BaHfSi3O9 (P-6c2), H_i defect by derived from HSE06, and from the study of a defect (r²SCAN, against HSE06's band edges) -> formation energy of H⁺ with the Fermi level at the H donor level 2.16 eV
Al2Ge3O9 (P321) by r²SCAN -> elastic shear modulus 54 GPa, modulus of elasticity in tension 139 GPa
ZnSnTeO6 (P312) by r²SCAN -> magnetization M 0.00 μB per atom
Sc6V13C18 (R-3) by r²SCAN -> formation enthalpy -0.55 eV per atom